Within DFT (r2SCAN), Al substituting for Hf at the (-111) twin boundary in monoclinic HfO2 (substituting for Hf 3.7 Å from the boundary plane, charge -1, one solute atom per 1.32 nm²) (remark: not checked against measurements; no finite-size charge correction; the two grains differ in potential) is found to have an energy change on moving the solute from a substitutional site in bulk HfO2 to the segregation site of 0.01 eV.